First-principles data

According to B3LYP-D4/C-PCM with 12 explicit outer waters, aqueous [TaO(C2H4NO2)(OH)4]²⁻ (octahedral, singlet, ligand bound by 1 amine N; ligand, in any protonation state: glycinate) has a ⟨r(Ta–N_amine)⟩ of 2.446 angstrom, a d_avg(Ta=O) of 1.826 angstrom, a ⟨r(Ta–O_OH)⟩ of 2.017 angstrom, a total number of HBs donated to the outer solvating waters of 2 and a no. of H-bonds accepted from outer H₂O of 10.